| Crystal | Space group | Method | Energy of formation [eV per atom] |
|---|---|---|---|
| Mn2CoNi9 | P4/mmm | DFT-r2SCAN | -0.14 |
| Ba2CuAuN | P2_1/m | r2SCAN+rVV10 | -0.54 |
| Sc4CoIr2 | R-3m | DFT-r2SCAN | -0.75 |
| C6H7NO3S | P2_1/c | r2SCAN+rVV10 | -0.41 |
| Y6Co2In | Immm | DFT-r2SCAN | -0.23 |
| LaPt2 | Cmcm | DFT-r2SCAN | -1.14 |
| C16H15BrN2O | P-1 | r2SCAN+rVV10 | -0.09 |
| LiYbSe2 | P6_3/mmc | DFT-r2SCAN | -1.70 |
| Cs2Pu2Cl7 | Cmmm | r2SCAN+U | -2.37 |
| TiPt2Cu | Pmmn | DFT-r2SCAN | -0.81 |
| La6BiSe5 | C2/m | r2SCAN+rVV10 | -2.09 |
| Cs2CuI3 | C2/c | r2SCAN+rVV10 | -1.24 |
| FrHg3F7 | C2/m | DFT-r2SCAN | -1.80 |
| Sc3ZrCo4 | P4/mmm | DFT-r2SCAN | -0.33 |
| Yb2CdSb2 | Cmc2_1 | r2SCAN+rVV10 | -0.92 |
| K4Ce3InS8 | R-3m | r2SCAN+rVV10 | -1.86 |